First-principles data

compound; space group; system; functional; result; experiment
Sr3Fe9O16; Cm; -; DFT-r2SCAN; "density ρ 4.70 g cm⁻³; cohesive energy 5.18 eV/atom"; -
TiAl2; Immm; -; DFT-r2SCAN; "density ρ 3.50 g cm⁻³; energy relative to competing phases 270 meV atom⁻¹; cohesive energy 4.16 eV/atom; DOS at EF 0.83 per eV per atom"; TiAl2 (I41/amd): density = 3.512 g/cm³ (X-ray density)
K3NaFeCl6; R-3c; -; r²SCAN+U+rVV10; "density ρ 2.43 g cm⁻³; energy relative to competing phases -8 meV atom⁻¹"; density = 2.3 g/cm³ (rinneite)
TiVBN; Cmcm; -; DFT-r2SCAN; "density ρ 5.53 g cm⁻³; energy relative to competing phases 43 meV atom⁻¹; cohesive energy 6.47 eV/atom; DOS at EF 0.50 per eV per atom"; -
ZnMnCrO4; P43; -; DFT-r2SCAN; heat of formation -2.11 eV/atom; -
antiperovskite Mn4N; -; -; DFT-PBE; total magnetic moment per atom 0.34 μB/atom; saturation moment per atom = 0.2 μB (0 K)
NaMnCrCl6; P-31c; -; DFT-PBE; mean atomic volume 22.1 A^3/atom; -
SmZn3As3; P63/mmc; -; DFT-r2SCAN; "density ρ 6.24 g cm⁻³; energy relative to competing phases -12 meV atom⁻¹"; -
BaCaO2; P63/mmc; -; DFT-PBE; heat of formation -2.66 eV/atom; -
Ba3Al2Sn2; Immm; compare: elements; BEEF-vdW; "formation energy calculated with the BEEF-vdW functional -0.521 eV/atom; σ(ΔEf) over the BEEF-vdW ensemble 0.141 eV/atom"; -
RhTe6I3; R-3c; -; r²SCAN+rVV10; mean atomic volume 34.4 A^3/atom; -
PrOs2Si2; I4/mmm; -; DFT-PBE; heat of formation -0.66 eV/atom; -